Calculated properties

[TM] tetragonal Cl5Cs2Sc (space group P4/mmm, tetragonal), Mg atom occupying a Sc lattice site (Mg_Sc), 1 in 4 (remark: doubtful: it includes the strain energy of another functional's geometry): ΔE_sub = 3.84 eV
[HSE06] Cs2ThCl6 (space group Fm-3m), K substituting for Cs, 1 in 8 (remark: doubtful: it includes the strain energy of another functional's geometry): ΔE_sub = 0.47 eV
[SCAN+rVV10] HgTe (space group F-43m), Sn substituting for Te, 1 in 16 (remark: doubtful): ΔE_sub = 0.83 eV
[BEEF-vdW] monoclinic CdMgSSe (space group Cm, monoclinic), Na atom occupying a Mg lattice site (Na_Mg) (next to 1 S and 3 Se), 1 in 8 (remark: doubtful: it includes the strain energy of another functional's geometry): ΔE_sub = 2.01 eV
[PET-OMAD-S+D3(BJ) (machine-learned potential)] trigonal Al2As3In2Sb (space group P3m1, trigonal), Te atom occupying a Sb lattice site (Te_Sb), 1 in 4: ΔE_sub = -0.45 eV
[PBEsol] Al2MgO4 spinel, Ti atom occupying an Al lattice site (Ti_Al), 1 in 16: ΔE_sub = 1.35 eV
[SevenNet-l3i5 (machine-learned potential)] Ca2Ru2O7 (space group I41/amd), Cl substituting for O (next to 4 Ca), 1 in 28: ΔE_sub = 0.52 eV
[LDA] AsInS3, Ti atom occupying an As lattice site (Ti_As) in a sheet, 1 in 4 (remark: doubtful: it includes the strain energy of another functional's geometry): ΔE_sub = -2.65 eV
[PBEsol] Cr2GaN MAX phase, Al atom occupying a Cr lattice site (Al_Cr), 1 in 16 (remark: doubtful: the cells may be in different spin or electronic states, so their differences needn't come from the stated change): ΔE_sub = 0.00 eV
[PBEsol] CaAuP (space group P63/mmc), Sb substituting for P, 1 in 8: ΔE_sub = 0.63 eV
[MACE-MPA-0 (machine-learned potential)] tetragonal AlCrFe2 (space group P4/mmm, tetragonal), Ti atom occupying a Cr lattice site (Ti_Cr), 1 in 8: ΔE_sub = -0.99 eV
[r2SCAN+SOC] monoclinic S6Sn3Te2Zr (space group Cm, monoclinic), Br atom occupying a S lattice site (Br_S) (site 2 of 4), 1 in 12 (remark: doubtful: it includes the strain energy of another functional's geometry): ΔE_sub = -0.38 eV
[r2SCAN] hexagonal Ba2Ga5InSr3 (space group P-6m2, hexagonal), Sc atom occupying a Sr lattice site (Sc_Sr) (14-fold site), 1 in 12: ΔE_sub = 0.70 eV
[r2SCAN+D3(BJ)-ATM+SOC] monoclinic Ag2KRb3Sb2 (space group Pm, monoclinic), Na atom occupying a K lattice site (Na_K), 1 in 4 (remark: doubtful: it includes the strain energy of another functional's geometry): ΔE_sub = 0.33 eV
[MS-PBEl] orthorhombic As2In4NP (space group Pmm2, orthorhombic), Ge atom occupying a P lattice site (Ge_P), 1 in 4 (remark: doubtful: it includes the strain energy of another functional's geometry): ΔE_sub = 1.27 eV
[r2SCAN] C3Si2Ti5 MAX phase, Ta atom occupying a Ti lattice site (Ta_Ti) (site 1 of 3), 1 in 20: ΔE_sub = 0.23 eV
[MACE-MPA-0 (machine-learned potential)] BrRhTe, S atom occupying a Br lattice site (S_Br) in a sheet, 1 in 12: ΔE_sub = 0.66 eV
[PBEsol] SnTeS4, Ta substituting for Sn in a sheet, 1 in 12 (remark: doubtful): ΔE_sub = -1.86 eV
[PBEsol] Al2C3Ti5 MAX phase, vanadium atom occupying an Al lattice site, 1 in 8: ΔE_sub = 2.07 eV
[HSE06] cubic Cu4PdTa (space group F-43m, cubic), Ag atom occupying a Pd lattice site (Ag_Pd), 1 in 4: ΔE_sub = 1.36 eV
[r2SCAN] La5AgSn2 (space group I4/mmm), Zn substituting for Ag, 1 in 4: ΔE_sub = -0.09 eV
[PBEsol] rhombohedral Bi2CdO6Pb (space group R3, rhombohedral), F atom occupying an O lattice site (F_O) (site 1 of 2), 1 in 24: ΔE_sub = -1.08 eV
[MACE-MPA-0 (machine-learned potential)] orthorhombic CuGa4Ni (space group Fmmm, orthorhombic), Zn atom occupying a Ni lattice site (Zn_Ni), 1 in 4: ΔE_sub = 1.30 eV
[r2SCAN+rVV10] wolframite-type O4ScTa, In atom occupying a Ta lattice site (In_Ta), 1 in 8: ΔE_sub = 9.58 eV